DFT results

## amorphous In-Ga-Zn oxide (In:Ga:Zn = 5:1:3), In atom (neighbours O at 2.14, 2.18, 2.27, 2.28, 2.31 and 2.33 Å; nearest metal In at 3.15 Å; 4.12 Å from the defect) at an O vacancy (charge +1; the missing O was bonded to 4 In; nearest metals In at 2.0 Å, In at 2.0 Å, In at 2.3 Å, In at 3.6 Å and In at 3.7 Å)
LAK on r²SCAN geometries results
remark: a learned potential made the glass; it may ionize in a larger cell; this form is never the stable one in HSE06
net s spin on the atom (in its PAW sphere): 0.003 electrons
net p spin on the atom (in its PAW sphere): 0.000 electrons
net d spin on the atom (in its PAW sphere): 0.001 electrons

## Ge-O bond breaking by HF(aq) in GeO2 modeled as a Ge(OH)3-OGeH3 cluster, associative pathway, 3 additional explicit waters, etchant concentration 1 mol/L
PBE0-D3(BJ)/SMD//B3LYP-D4 results
remark: this method missed its lab check
Gibbs energy barrier at 25 °C (largest rise from the reactants or any minimum reached first): 44.9 kJ/mol
log10 of the Eyring rate per bond in s⁻¹ (25 °C, 1 mol/L of etchant): 4.9

## interstitial Cl in a non-crystalline In-Ga-Zn mixed oxide (In:Ga:Zn = 1:2:1 by moles of metal), site where it sits as a chloride ion in charge state -1, Cl bonded to Zn at 2.28 Å and In at 2.94 Å, E_F at the CBM, relative to ½Cl2
HISS results
remark: a learned potential made the glass; not checked against measurements; one site in one model; includes a lasting rearrangement of the glass
formation energy (charge -1): -1.47 eV

## the gas-phase reaction AlEt3 → AlHEt2 + C2H4
PBE0-D3(BJ) results
remark: not checked against measurements
reaction enthalpy at 298 K: 134.1 kJ/mol
reaction entropy at 298 K and 1 bar: 158 J/(mol K)

## a-InGaZnO (In:Ga:Zn = 2:1:3), O atom (bonded to 2 In and 1 Ga; 2.31 Å from the defect) at an O vacancy (charge +2; the missing O was bonded to 2 In, 1 Ga and 1 Zn; nearest metals In at 2.2 Å, Ga at 2.3 Å, In at 2.3 Å, Zn at 2.9 Å and Zn at 3.4 Å)
LAK on r²SCAN geometries results
remark: such values missed their lab check; a learned potential made the glass; includes a lasting rearrangement of the glass
quadrupole coupling C_Q of ¹⁷O: 4.00 MHz

## an isolated pair of neutral B and Cd atoms, lowest electronic state found
scalar-relativistic r²SCAN results
highest occupied orbital energy (0.4 Å apart): -4.75 eV
highest occupied orbital energy (0.45 Å apart): -4.84 eV
highest occupied orbital energy (0.5 Å apart): -4.07 eV
highest occupied orbital energy (0.6 Å apart): -4.84 eV
highest occupied orbital energy (0.7 Å apart): -4.71 eV
highest occupied orbital energy (0.8 Å apart): -4.80 eV

## a-InGaZnO (In:Ga:Zn = 1:3:2), Ga atom (bonded to 4 O; 2.98 Å from the defect) at interstitial H (charge -1; as a hydroxyl; nearest metals Zn at 2.4 Å, In at 2.7 Å, Ga at 2.7 Å, Zn at 2.7 Å and In at 2.8 Å)
r2SCAN results
remark: such values missed their lab check; a learned potential made the glass; metals trap two of the electrons, and in HSE06 such forms are almost never as stable as charge +1; includes a lasting rearrangement of the glass
quadrupole coupling C_Q of ⁷¹Ga: -11.6 MHz
field-gradient asymmetry η: 0.61

## slab model of the orthorhombic Pca21 HfO2 (101) surface (free-standing, 8 cation layers), polarization along c, fluorine substituted for oxygen 2:1 on both surfaces, 2 O replaced per surface per 36 Å² cell
r²SCAN on r²SCAN+rVV10 geometries results
remark: not checked against measurements
energy of the crystal that it was cut from relative to the bulk monoclinic (P21/c) phase: 61.7 meV per cation

## Si(100)-(2×1)-H phase with all dimers doubly occupied as H–Si–Si–H, gain peak (mostly the antisymmetric C-H stretch of CH3 bonded to N) in the infrared difference spectrum (after less before, reacting groups only, field normal to the surface, 20 cm-1 line width) of the step Si-H* + Hf(NEtMe)4 → Si-Hf(NEtMe)3* + HNEtMe, cell covering 1.2 square nanometres
r²SCAN+rVV10 results
remark: not checked against measurements; this method's intensities are noisy on Si and Ge, and weak ones by twofold or more; the product may have lower forms
infrared intensity gained (per cell, as that of one line of the same height): 43 km/mol

## bare CoSi2(111), ending in a Si-Co-Si trilayer, C atom (bonded to H, 2 C and Co; one of 5 alike) of intact adsorbed CoCp(CO)2, coverage 0.91 per nm²
r²SCAN+rVV10 results
remark: partly dissociated, with a bond stretched by over 18%
bond length C-H: 1.08 Å
shortest bond length C-C: 1.41 Å
longest bond length C-C: 1.42 Å
bond length C-Co: 2.14 Å
height above the adsorbate-free surface's top heavy atom: 3.7 Å

## gas-phase dissociation 1-C4F8 → CF3CF2CFCF + F, parent molecule: octafluoro-1-butene
r²SCAN-D4//ωB97X-D3(BJ) results
remark: not checked against measurements
bond dissociation energy at 0 K: 5.30 eV

## amorphous In-Ga-Zn oxide (In:Ga:Zn = 2:1:2), In atom (with a share of the trapped electrons; neighbours O at 2.10, 2.12, 2.12 and 2.64 Å; nearest metal In at 2.88 Å; 3.46 Å from the defect) at an O vacancy holding one H (charge -1; as H on metal; the missing O was bonded to 2 In, 1 Ga and 1 Zn; nearest metals Zn at 1.9 Å, In at 2.0 Å, In at 2.5 Å, Ga at 2.6 Å and Zn at 3.2 Å)
r²SCAN ΔSCF results
remark: not checked against measurements; a learned potential made the glass; metals trap two of the electrons, and in HSE06 such forms are almost never as stable as charge +1; without the cell's charged background, about 0.2 eV higher per unit of positive charge
core-level In 3d binding-energy shift (relative to its element's mean in the defect-free film): -0.31 eV

## NiSi (MnP-type), (110) twin boundary, Mg on Ni site, one impurity atom per 0.68 nm²
RPBE results
remark: not checked against measurements; the fracture surfaces are metastable
Rice-Wang change in the work of separation per solute atom (negative if embrittling) (solute at its most stable site on either fracture surface): -1.95 eV

## layered hexagonal (held flat) AlN with Y on 41.7% of the cation sites, stress-free, one quasi-random Al28Y20N48 cell
LDA results
remark: not checked against measurements
energy relative to the wurtzite phase: 124.5 meV per formula unit

## interstitial Se inside the layer in free-standing monolayer GaSe
r²SCAN+rVV10 results
remark: not checked against measurements
formation energy when neutral (from solid Se): 0.68 eV
formation energy when neutral (Ga-rich): 1.94 eV
formation energy when neutral (Se-rich): 0.68 eV

## reaction MoCp(CO)(NO)* → MoCp(NO)* + CO* on Mo(110)
r²SCAN+rVV10//rev-vdW-DF2 results
remark: this method puts whole depositions too far uphill
reaction energy (each species adsorbed separately): 0.84 eV